Computed values

[r2SCAN meta-GGA] Zn3BeS4 (space group R3m): wavenumber shift per unit pressure of the highest-lying mode = 6.8 cm-1/GPa, Grüneisen parameter γ_i of the highest-wavenumber mode = 0.95, lowest mode gamma of vibrations at 50 cm-1 or higher = -1.0, elastic bulk modulus = 82 GPa